crystal; space group; case; method; remark; E_surf [J m⁻²]
OsRuTe4; P2/m, monoclinic; (110)-oriented surface, 12.8 Å thick; DFT-LDA; doubtful: it includes the strain energy of another functional's geometry; 1.08
CuMgBa; P4/nmm, tetragonal; (100)-oriented surface, 8.7 Å thick; PET-MAD-S 1.6 (machine-learned potential); -; 0.65